crystal; symmetry; case; functional; remark; result
Sr4Ta2O9; P63/m, #176; electrons in the conduction band; HSE06 + SOC; -; "thermoelectric power at 900 K and a carrier density of 1e+18 cm⁻³ -644 μV/K; thermoelectric power at 900 K and a carrier density of 1e+19 cm⁻³ -447 μV/K; thermoelectric power at 900 K and a carrier density of 1e+20 cm⁻³ -256 μV/K; thermoelectric power at 900 K and a carrier density of 1e+21 cm⁻³ -100 μV/K"
Li2Nb4O11; C2/m; electrons; HSE06 + SOC; -; "thermoelectric power at 300 K and a carrier density of 1e+18 cm⁻³ -602 μV/K; thermoelectric power at 300 K and a carrier density of 1e+19 cm⁻³ -404 μV/K; thermoelectric power at 300 K and a carrier density of 1e+20 cm⁻³ -206 μV/K; thermoelectric power at 300 K and a carrier density of 1e+21 cm⁻³ -42 μV/K"
chalcopyrite CuBSe2; I-42d, #122; at 300 kelvin; r2SCAN; -; "Λ_median of heat-carrying phonons 100 nm; median group velocity of heat-carrying phonons 2.7 km s⁻¹; median relaxation time of heat-carrying phonons 34 ps"
Al4SbAs3; P-43m, #215; Al 2p3/2 XPS peak; HSE06; -; EB referred to the valence-band maximum (VBM) 72.79 eV
SrSnIrO6; P-31c; at 600 K; r2SCAN; -; "frequency at which the normalised accumulated lattice thermal conductivity for 100 nm crystallites reaches 50% 62 cm⁻¹; frequency at which the normalised accumulated lattice thermal conductivity for 100 nm crystallites reaches 90% 149 cm⁻¹"
PbO; Pnma, #62; -; r2SCAN+rVV10; without LO-TO splitting; maximum zone-center phonon frequency (no LO-TO splitting) 532 cm⁻¹
BaPtP; P213, #198; -; PBEsol + SOC; -; phonon energy at which the cumulative resistivity at 77 K reaches 50% of its total 11 meV
BaSrMn2O5; P4/mmm, #123; -; r2SCAN+U; -; "one-dimensional r.m.s. amplitude of vibration of barium atoms at 0 K 0.035 Å; one-dimensional r.m.s. amplitude of vibration of strontium atoms at 0 K 0.037 Å; one-dimensional r.m.s. amplitude of vibration of manganese atoms at 0 K 0.036 Å; one-dimensional r.m.s. amplitude of vibration of oxygen atoms at 0 K 0.057 Å"
Ca2LaSbO6; Pc, #7; -; r2SCAN; -; E_f -2.92 eV/atom
Ga2S3; Cmc21; at 600 K; r2SCAN+rVV10; -; "frequency at which the normalised accumulated lattice thermal conductivity for 100 nm crystallites reaches 50% 48 cm⁻¹; frequency at which the normalised accumulated lattice thermal conductivity for 100 nm crystallites reaches 90% 148 cm⁻¹"
Ta12MoO33; C2, #5; -; r2SCAN; without LO-TO splitting; maximum zone-center phonon frequency (no LO-TO splitting) 1039 cm⁻¹
Al2BiSb; I-42d, #122; holes; HSE06 + SOC; -; "thermoelectric power at 300 K and a carrier density of 1e+18 cm⁻³ 411 μV/K; thermoelectric power at 300 K and a carrier density of 1e+19 cm⁻³ 221 μV/K; thermoelectric power at 300 K and a carrier density of 1e+20 cm⁻³ 74 μV/K"
Sr2Si2O5(OH)2·H2O; Fdd2; -; r2SCAN; -; "mean phonon frequency ⟨ω⟩ for Sr atoms 139 cm⁻¹; mean phonon frequency ⟨ω⟩ for H atoms 1634 cm⁻¹; mean phonon frequency ⟨ω⟩ for Si atoms 585 cm⁻¹; mean phonon frequency ⟨ω⟩ for O atoms 461 cm⁻¹"
Tm2SiO5; P21/c; -; r2SCAN; -; constant-volume specific heat (Cv, 298 K) 0.321 J/g·K
tau-boride Hf2Co21B6; -; -; PBEsol; -; room-temperature resistivity 28.0 μΩ cm
Cu3VO6; Cmc21, #36; -; r2SCAN; -; "one-dimensional r.m.s. amplitude of vibration of copper atoms at 298 K 0.107 Å; one-dimensional r.m.s. amplitude of vibration of vanadium atoms at 298 K 0.085 Å; one-dimensional r.m.s. amplitude of vibration of oxygen atoms at 298 K 0.116 Å"